DFT results

HgC12F23 [P-1, no. 2] was studied in rev-vdW-DF2, where its formation energy per atom equals -1.1 eV/atom.

Within r2SCAN, Tl4TiO4 [I-4, no. 82] is found to have a formation energy per atom of -1.6 eV/atom.

Within r2SCANh, Na2BiCu4O8 [Ibam, no. 72] is found to have a formation energy per atom of -1.0 eV/atom.

Within r2SCAN, cubic double perovskite Ba2ZnWO6 is found to have a formation energy per atom of -2.7 eV/atom.